First-principles data

cubic CaF2 (space group Fm-3m), O atom occupying a F lattice site next to the F self-interstitial (O_F–F_i), charge -1, C3v symmetry, local vibrational mode: the 3rd highest of 3, mostly of atoms other than the defect's O and F | r2SCAN (remark: may lie within the host's longitudinal optical band) | fractional contribution to the kinetic energy of the mode from one fluorine atom located 2.67 Å from the defect fluorine: 0.03
gaseous BMe2(NH2), name: aminodimethylborane | binary-encounter-Bethe (BEB) theory on G0W0 levels//ωB97X-D3(BJ) (remark: not checked against measurements) | electron energy at which the ionization cross section peaks: 73 eV
As vacancy near the interface of Al2O3 on an As-terminated In0.5Ga0.5As(001) surface, 3.8 Å into the In0.5Ga0.5As from interface 1, the upper As-terminated (001) face of In0.5Ga0.5As against Al2O3, at a site bonded to 2 Ga + 2 In, Fermi level at the VBM of In0.5Ga0.5As, against grey As | r2SCAN (remark: one site in one model; not checked against measurements) | E_form(q = +3): 3.37 eV | E_form(q = +2): 3.27 eV
gas-phase proton-transfer reaction Sn(CH3)3F + HF → Sn(CH3)2F2 + CH4 | ωB97X-D3(BJ) | internuclear separation of the reacting Sn–C bond in the first reactant: 2.12 angstrom | Sn-C Mayer BO (reacting bond, reactant 1): 1.04 | Sn Hirshfeld charge (first reactant): 0.61 e | internuclear distance of the reacting H–F bond in the second reactant: 0.93 angstrom | second-reactant Mayer bond order for the H–F bond that undergoes reaction: 0.97
Pt(111) (clean surface), N atom (bonded to 2 C and Si, and to Pt of the surface) of intact adsorbed SiMe3(NMe2), 0.94 nm⁻² coverage | r2SCAN on r2SCAN+rVV10 geometries | net Bader charge of the nitrogen atom in the ground state: -1.33 e | QTAIM charge of N in the presence of the core hole, including the hole's charge: -1.26 e | number of electrons gained by the adsorbate on core-hole formation from Bader analysis, which overestimates the charge transfer: 0.49
a-InGaZnO (In:Ga:Zn = 1:3:6), O atom (bonded to 2 In and 2 Zn; 2.80 Å from the defect) at an O vacancy holding one H (charge -1; as H on metal; the missing O was bonded to 3 In and 1 Zn; nearest metals In at 2.1 Å, Zn at 2.3 Å, In at 2.4 Å, In at 2.4 Å and In at 3.1 Å) | r2SCAN (remark: such values missed their lab check; a learned potential made the glass; it may ionize in a larger cell; metals trap two of the electrons, and in HSE06 such forms are almost never as stable as charge +1) | ¹⁷O NMR quadrupolar coupling parameter C_Q: 3.39 MHz | asymmetry parameter of the nuclear quadrupole interaction: 0.54
Gd-doped polar orthorhombic HfO2 (Pca2₁) with Gd on 6.25% of cation sites and charge-compensating vacancies on 1.56% of O sites, coherent with the (111) plane of the polar phase at 0% biaxial strain, in its own most stable orientation, one SQS supercell (Hf30Gd2O63) | PBEsol (remark: not checked against measurements) | shortest lattice parameter of the pseudocubic cell: 5.038 angstrom | intermediate axis length of the pseudocubic unit cell: 5.080 angstrom | longest pseudocubic lattice parameter: 5.242 angstrom
the reaction SiH2Cl2* → SiHCl2* + H* on Si-terminated IrSi(011) (axes b < a < c) precovered with 5.1 F per nm², 1.57 nm² cell | r2SCAN+rVV10//rev-vdW-DF2 (remark: the same calculation in rev-vdW-DF2 missed its lab check on clean surfaces' barriers) | E_a of the reverse step, with the products adsorbed apart as the reference: 1.70 eV
elementary step Mo((CH3)3CN)2Cl2* → Mo(CH3C(CH2)(CH3)N)((CH3)3CN)Cl2* + H* on an Zn-precovered (14.3 nm⁻²) Mo(110) slab, simulation cell of 1.75 nm² in the surface plane | optB88-vdW//rev-vdW-DF2 (remark: the same calculation in rev-vdW-DF2 missed its lab check on clean surfaces' barriers; an adsorbed state may be short-lived) | forward barrier E_a,fwd, referenced to the adsorbed reactant: 1.79 eV
am-Ga2O3, O atom (bonded to 3 Ga; 3.39 Å from the defect) at an O vacancy with one H 2.3 Å away (charge -1; as H on metal; the missing O was bonded to 3 Ga; the metals nearest to the vacant site are Ga at 1.0 Å, Ga at 1.7 Å, Ga at 3.0 Å, Ga at 3.5 Å and Ga at 3.6 Å) | LAK on r2SCAN geometries (remark: such values missed their lab check; a learned potential made the glass; metals trap two of the electrons; includes a lasting rearrangement of the glass; the sign means little, as η is near 1) | ¹⁷O NMR quadrupolar coupling parameter C_Q: 5.63 MHz
diffusion of the interstitial O along the coincidence interface of tetragonal MoSi2(110) with TiN(001), surface cell ratio 6:12, misorientation 1.7°, ε1 = 2.7% and ε2 = -3.8% in TiN | PBEsol (remark: the same calculation in r2SCAN missed its lab check; an idealized interface) | activation energy for migration along [-111]: 0.92 eV | in-plane hopping barrier perpendicular to [-111]: 0.92 eV | minimum migration barrier over directions, relative to the bulk value: 0.05 eV | migration barrier in the easiest direction minus the bulk's, plus the segregation energy: -3.11 eV
HfO2 on (001) silicon, Si atom (bonded to 1 O at 1.60 Å and 3 Si at 2.33 to 2.53 Å; bonded to the added O; 0.5 Å into the Si from the interface) at a Si dangling bond (backed by three Si) with added O (charge -1; 0.1 Å into the amorphous HfO2 from the interface) in a stack | r2SCAN ΔSCF on HSE06 geometries (remark: atoms' shifts narrowly missed their lab check; one small model of the interface; the frozen core made Si's shifts 12% too large in test molecules) | ΔE_B(Si 2p) relative to the same atom in the defect-free system: 0.35 eV
MoOBr3(ads) on Mo5Si3(110) with Si termination | rev-vdW-DF2 | smallest bond length between Mo of the adsorbate and Si of the surface: 2.44 angstrom | shortest adsorbate-surface Mo-Mo bond length: 3.05 angstrom | smallest bond length between Br of the adsorbate and Mo of the surface: 2.60 angstrom | smallest bond length between O of the adsorbate and Si of the surface: 1.64 angstrom | max. Mo-Br bond length (adsorbate): 2.95 angstrom | length of the Mo–O bond in the adsorbed state: 2.03 angstrom
bare W(110), F atom (in CF; bonded to C) of reacted CF2 (split into CF (on W) and F (on W)), coverage 0.88 per nm² | r2SCAN ΔSCF on r2SCAN+rVV10 geometries (remark: not checked against measurements; other products may be lower) | F 1s binding energy shift relative to F bonded to C in gas-phase CF2 (work function of the adsorbate-free surface added): -5.47 eV | F 1s BE shift, initial-state part (adsorbate-free surface WF added, reference: F bonded to C in gas-phase CF2): -1.62 eV | electronic relaxation part of the work-function-corrected fluorine 1s XPS shift vs. F attached to C in CF2 vapour (Φ of the adsorbate-free surface added): -3.85 eV
tetragonal Ti2N (space group P42/mnm), Sc atom occupying a Ti lattice site (Sc_Ti) | r2SCAN (remark: not checked against measurements) | heat of solution of scandium (references: bulk Sc and bulk Ti): 0.45 eV
subsurface interstitial Si under the Al-terminated Al3Ti(110) surface, 1.4 Si atoms/nm², most stable site up to 2.15 Å deep | rev-vdW-DF2 (remark: metastable, as a structure with a displaced host atom lies over 1 eV lower) | Si vibrational frequency (lowest of three modes, frozen lattice): 286 1/cm | wavenumber ν̃ of the second highest of three localised silicon vibrations in a static lattice: 321 1/cm | largest of the three silicon vibration frequencies in the rigid-lattice approximation: 386 1/cm
4H-SiC, Cl atom occupying a C lattice site next to a Ga atom occupying a Si lattice site (Cl_C–Ga_Si), 4H polytype, charge -1, spin 1/2, on the hexagonal site of C and the hexagonal site of Si, about C1 symmetry, nucleus: Si with 3 C at 1.83 to 1.84 Å, 1 Cl at 2.45 Å and 3 Si at 2.63 to 2.64 Å, with the most spin | HSE06 (remark: the isotropic part lacks core polarization) | ²⁹Si A-tensor principal component of least magnitude: -63.7 MHz | intermediate-magnitude principal value of the ²⁹Si hyperfine tensor: -63.8 MHz | largest-magnitude principal value of the ²⁹Si hyperfine tensor: -194 MHz
zincblende ZnSe, Pb atom occupying a Zn lattice site (Pb_Zn) | r2SCAN | minimum Pb–Se interatomic distance in charge state +2: 2.64 angstrom | distance of the Pb atom from the lattice site, charge +2: 0.08 angstrom
CHCH(CH)O* fragmentation step giving CHCHO* + CH* on an Rh(100) slab | optB88-vdW//rev-vdW-DF2 (remark: not checked against measurements) | reaction energy relative to isolated adsorbed species, without coadsorbate interactions: -1.49 eV
β-Si3N4(0001) (6.0 NH2/nm², 6.0 NH/nm²), V atom (in Cl2OV; bonded to O and 2 Cl, and to N of the surface) of the adsorbed product of the step N-H* + VOCl3 → N-VOCl2* + HCl, 0.67 nm⁻² coverage | r2SCAN on r2SCAN+rVV10 geometries (remark: the product may have lower forms; less sure, as electrons probably drifted into a level that the hole pulls down) | QTAIM charge of V in the presence of the core hole, including the hole's charge: 1.66 e | number of electrons gained by the adsorbate on core-hole formation from Bader analysis, which overestimates the charge transfer: 0.78
amorphous In-Ga oxide (In:Ga = 2:1), Ga atom (neighbours O at 1.90, 1.93, 1.94 and 2.06 Å; H at 1.57 Å; nearest metal Ga at 3.04 Å; 1.57 Å from the defect) at an O vacancy holding one H (charge -1; as H on metal; the missing O was bonded to 1 In and 2 Ga; nearest metals In at 1.5 Å, Ga at 2.1 Å, Ga at 2.1 Å, In at 3.2 Å and Ga at 3.4 Å) | LAK ΔSCF on r2SCAN geometries (remark: not checked against measurements; a learned potential made the glass; the structure isn't a minimum in HSE06; it may ionize in a larger cell; metals trap two of the electrons, and in HSE06 such forms are almost never as stable as charge +1; without the cell's charged background, about 0.2 eV higher per unit of positive charge) | XPS chemical shift ΔE_b of the Ga 2p level relative to its mean in the defect-free film: -0.40 eV
hydroxylated (0001) surface of hexagonal La2O3 with 10.0 OH groups per nm², surface O atom (bonded to H and 2 La; 0.2 Å above the adsorbate-free surface's top heavy atom) beside reacted F2 (split into 2 × F (on La)), 0.83 nm⁻² coverage | r2SCAN ΔSCF on r2SCAN+rVV10 geometries (remark: its lab check passed, but had no case like this; one of several forms of this termination; the surface is metastable, as it has a lower form; the substrate's O line converged slowly; other products may be lower; a little less sure, as it converged slowly) | XPS chemical shift of O 1s from the substrate component: 2.16 eV | core-hole screening contribution to the O 1s BE shift relative to the substrate signal: 1.56 eV
the reaction TiCpNCl3* → TiCpCl3* + N* on N/Ti-terminated TiN(100) | harmonic transition-state theory on RPBE//rev-vdW-DF2 (remark: no saddle was found on the path) | log10 k_fwd (s⁻¹) at 200 °C: -17.5 | log10 k_fwd (s⁻¹) at 300 °C: -12.0 | log10 k_fwd (s⁻¹) at 400 °C: -8.2
the aqueous cleavage of the Si-N bond of Si(OH)3-N(SiH3)2 (a cluster model of silicon nitride) by H2O2 (keeping its O-O bond), 3 further explicit waters, etchant at 1 mol/L, associative path | LC-ωPBE-D3(BJ)/SMD//B3LYP-D4 (remark: this method missed its lab check) | ΔG(separated reactants → reactant complex) at 25 °C: 20.9 kJ mol⁻¹ | relative free energy ΔG of the adduct IM1 at 25 °C (separated reactants taken as zero): 79.9 kJ mol⁻¹ | G_rel of the 2nd TS (H transfer, 25 °C, reference: reactants at infinite separation): 101.7 kJ mol⁻¹ | relative Gibbs energy of the adduct INT2 (25 °C, separated reactants as zero): 53.3 kJ mol⁻¹ | TS3 free energy vs. free reactants (Si-N bond rupture, 25 °C): 60.6 kJ mol⁻¹ | Gibbs free energy of the product complex relative to the separated reactants at 25 °C: 19.5 kJ mol⁻¹
α-cristobalite SiO2(101) with 4.9 single silanols per nm², reaction O-W(NtBu)2(NMe2)* → O-WH(NtBu)2* + MeN=CH2 (β-hydride elimination; following O-H* + W(NtBu)2(NMe2)2 → O-W(NtBu)2(NMe2)* + HNMe2; the grafted W is bonded to one O of the surface), 1.63 nm² cell | HSE06-D3(BJ)//r2SCAN+rVV10 | theoretical initial band gap E_g of the thin slab with its surface states: 5.09 eV | E_HOMO (slab, vs. vacuum, before reaction): -6.15 eV | E_LUMO − E_vac of the slab before reaction: -1.06 eV | theoretical electronic gap of the thin slab model with its surface states in the TS structure: 3.74 eV | theoretical thin-slab band gap with surface states for the product surface after any gaseous product has desorbed: 4.74 eV | post-reaction HOMO level of the slab relative to E_vac (any gaseous by-product removed): -6.79 eV
amorphous Si2N2O, reaction Si-O + H2S → Si-SH + H-O of one molecule with one Si-O bond, at one 1.64 Å bond picked as typical, with the attacked Si bonded to 1 O and 3 N, and the leaving O to 2 Si at an angle of 114° to the bond | rev-vdW-DF2 on r2SCAN+rVV10 geometries (remark: not checked against measurements; a learned potential made the glass; other bonds change too) | ΔE(free molecule + empty glass → pre-reaction complex): 1.54 eV
TiSi2 (space group Fddd), randomly placed Zn atoms on Si sites, 11.9 per 100 lattice sites, or 18% of the Si sites | PBEsol | atomic RMSD from ideal lattice sites: 0.08 angstrom | maximum principal strain of any cell against the equal-volume ideal crystal, uncertainty up to 2 percentage points: 0.6 %
amorphous InZnO_x (In/Zn = 2/1), O atom (bonded to 3 In and 1 Zn; 2.97 Å from the defect) at two interstitial H from a split H2 (charge 0; as one H on metal and a hydroxyl; the metals nearest to either H are Zn at 1.7 Å, In at 2.1 Å, In at 2.6 Å, In at 2.8 Å and In at 2.9 Å) | r2SCAN (remark: not checked against measurements; a learned potential made the glass; with the core hole its sign may differ) | O 1s binding energy shift in the initial-state approximation, relative to the O mean in the pristine film: 0.19 eV | initial-state O 1s core-level binding energy shift relative to the same atom in the defect-free structure: -0.04 eV
amorphous InGaO_x (In/Ga = 1/1), O atom (neighbours Ga at 1.83 Å (which has 4 O), Ga at 1.86 Å (5 O), In at 2.16 Å (6 O)), pristine, quenched model 6 | HSE06 ΔSCF on r2SCAN geometries (remark: not checked against measurements; a learned potential made the glass) | XPS chemical shift ΔE_b of the O 1s level relative to its mean in the defect-free film: 0.35 eV
pristine rutile GeO2(110) after adsorption of 3.7 HBr/nm², lateral cell area of 1.07 nm² | r2SCAN+rVV10 (remark: sensitive to the slab's thickness) | no. of broken back bonds (whole cell): 0
tetragonal ordered Ga0.5Al0.5Sb (space group P-4m2), Zn atom occupying a Ga lattice site (Zn_Ga), ordered alloy, chemical potentials referenced to the elemental phases | HSE06 (remark: not checked against measurements) | formation energy for E_F in the middle of the band gap: 0.23 eV | thermodynamically stable charge state at E_F = E_VBM + E_g/2: -1 e | formation energy (charge -1, Fermi level at VBM): 0.78 eV
Al6Re (space group Cmcm), interstitial O next to a vacancy of Al, vacancy on the 8f Al site, in a hole beside the vacant site | RPBE (remark: not checked against measurements) | formation energy relative to that of another arrangement of the same pair: -0.08 eV | defect formation energy relative to the lowest-energy O site at the Al-rich limit where a native defect becomes spontaneous: 1.33 eV | defect formation energy relative to the lowest-energy O site at the Re-rich limit where a native defect becomes spontaneous: 0.91 eV | formation energy relative to the most stable O site, at the midpoint of the chemical potential range: 1.12 eV